Calculated properties

At the DFT-PBEsol level, adsorbed atomic Si on the (111) surface of Cu (Fm-3m) (unreconstructed, with the B step (close-packed, with a triangular microfacet), on the vicinal (332) surface with terraces 11.7 Å wide, one Si per 7.6 Å of step, with Si at the step, bonded to 1 Cu of the step's foot, 2 Cu of the step's edge and 2 Cu of the terrace) (remark: not checked against measurements) shows a relative energy ΔE with respect to the most favorable terrace site of -0.91 eV.